DFT results

Q: What does r2SCAN+U give for Tl2NpW3O12 (R-3m, rhombohedral)?
A: The mean atoms-in-molecules (AIM) charge on Tl is 0.84 e, the mean atoms-in-molecules (AIM) charge on Np is 2.63 e, the mean atoms-in-molecules (AIM) charge on W is 3.26 e and the mean atoms-in-molecules (AIM) charge on O is -1.17 e.

Task: estimate the r2SCAN result for zinc pyroarsenate (C2/c, monoclinic).
Answer: mean atoms-in-molecules (AIM) charge on Zn 1.45 e, mean atoms-in-molecules (AIM) charge on As 2.87 e and mean atoms-in-molecules (AIM) charge on O -1.23 e

Task: estimate the r2SCAN result for Ti2NbSnN (Cmcm, orthorhombic).
Answer: interband ε_2 at 3 eV 15 and interband ε_2 at 5 eV 11

Task: estimate the r2SCAN result for MnPt8Al2 (C2/m, monoclinic).
Answer: maximum spin moment within an atomic sphere 4.03 μB

Q: What does r2SCAN+rVV10 give for C18H16 (P21/c, monoclinic)?
A: The energy above hull (E_hull) is 141 meV per atom, the E_coh per atom is 5.19 eV per atom and the mass per unit volume is 1.32 g/cm³.

Task: estimate the r2SCAN result for Dy4O4Se3 (Amm2, orthorhombic).
Answer: hole effective mass along the b axis 0.34 m₀, hole mass along the a-axis 0.71 m₀ and hole effective mass along c 2.8 m₀

Q: What does r2SCAN give for AgZnAl (P3m1, trigonal)?
A: The V/N is 16 A^3/atom.

Q: What does r2SCAN give for YMgIr2Ga2 (P-3m1) (remark: metallic, and in good metals electrons carry most of the heat)?
A: The electronic thermal conductivity from the Wiedemann–Franz law at room temperature is 34 W/mK, the B/G is 1.98, the P-wave velocity V_P is 4.49 km s⁻¹, the sound velocity v_T (shear mode) is 2.47 km s⁻¹, the Debye velocity is 2.75 km s⁻¹, the characteristic Debye temperature Θ is 315 K and the lower limit of lattice thermal conductivity is 0.78 W/mK.

Task: estimate the r2SCAN result for NaLiP2O6 (C2/c, monoclinic).
Answer: nearest-neighbour bond length d(P–O) 1.48 Å, nearest-neighbour bond length d(Li–O) 1.92 Å and nearest-neighbour bond length d(Na–O) 2.23 Å

Q: What does r2SCAN give for Ca2Pt2AlSn3 (Cm, monoclinic)?
A: The V/N is 22 A^3/atom.

Q: What does r2SCAN give for Hf2PdAg3 (P4mm, tetragonal)?
A: The V/N is 18 A^3/atom.

Q: What does r2SCAN+rVV10 give for NaTl2ScCl6 (P21/c, monoclinic)?
A: The VB1–VB2 splitting is 0.00 eV.

Task: estimate the r2SCAN result for FrIrF6 (C2/m).
Answer: net magnetization 0.0 μ_B/atom

Task: estimate the r2SCAN result for Ti4Ta5Nb4 (C2/m, monoclinic).
Answer: V/N 18 A^3/atom

Q: What does r2SCAN give for Cs3Yb(SO4)3 (Cc, monoclinic)?
A: The formation energy per atom is -2.1 eV per atom.

Task: estimate the r2SCAN result for U6Mn (I4/mcm, tetragonal).
Answer: V/N 20 A^3/atom

Q: What does r2SCAN give for La5Ni2Al3 (Cmcm, orthorhombic)?
A: The bulk modulus B is 52 GPa.

Q: What does r2SCAN+rVV10 give for Tl2AcSbTe4 (P2/m)?
A: The barycentre of the filled part of the Te 5p band referenced to the valence band edge E_v is -2.30 eV.

Q: What does r2SCAN give for cubic Laves phase SmRu2?
A: The optical dielectric constant (real part, 633 nm) is -23 and the imaginary dielectric function ε_2(633 nm) is 40.

Task: estimate the r2SCAN+rVV10 shifted to the HSE06 gap result for Cs2NiVS4 (C2/c, monoclinic).
Answer: refractive index in the long-wavelength limit 2.22, electronic part of the relative permittivity (ε_el) 4.94, index of refraction at 589 nm 2.51, birefringence Δn at long wavelengths 0.397, birefringence Δn at 589 nm 0.478 and E_onset (direct absorption, α = 1/μm) 2.12 eV

Q: What does r2SCAN+rVV10 give for C12H16Cl2N2Si (P-1, triclinic)?
A: The elastic stiffness C24 is 1.1 GPa, the elastic stiffness C25 is -3.0 GPa, the elastic stiffness C26 is -5.3 GPa, the elastic stiffness C34 is 4.5 GPa, the elastic stiffness C35 is -2.1 GPa and the elastic stiffness C36 is -0.2 GPa.

Task: estimate the r2SCAN+rVV10 result for In2Te2S (I41md, tetragonal).
Answer: VB1–VB2 splitting 0.00 eV

Task: estimate the r2SCAN result for ZrRh2Pt8 (C2/m).
Answer: zirconium 4d density of states at the Fermi energy per eV per zirconium atom 0.22, rhodium 4d density of states at the Fermi energy per eV per rhodium atom 1.70 and platinum 5d density of states at the Fermi energy per eV per platinum atom 0.88

Task: estimate the r2SCAN result for LaFe2PN (Cmcm, orthorhombic).
Answer: elastic stiffness C11 219 GPa, elastic stiffness C12 109 GPa, elastic stiffness C13 97.3 GPa, elastic stiffness C22 272 GPa, elastic stiffness C23 51.6 GPa and elastic stiffness C33 198 GPa